Task: estimate the LAK on r2SCAN geometries result for an H atom (neighbours In at 1.81 Å (which has 4 O), In at 1.98 Å (3 O); nearest O at 2.94 and 3.11 Å) at an O vacancy holding one H (charge 0; as H on metal; the missing O was bonded to 2 In and 1 Zn; nearest metals In at 1.9 Å, In at 2.2 Å, Zn at 2.4 Å, Ga at 3.4 Å and Ga at 3.6 Å) in a-InGaZnO4 (remark: not checked against measurements; a learned potential made the glass; it may ionize in a larger cell; this form is never the stable one in HSE06).
Answer: isotropic ¹H hyperfine coupling 26.4 MHz, principal ¹H hyperfine value (smallest in size) 17.6 MHz, principal ¹H hyperfine value (middle in size) 18.4 MHz and principal ¹H hyperfine value (largest in size) 43.3 MHz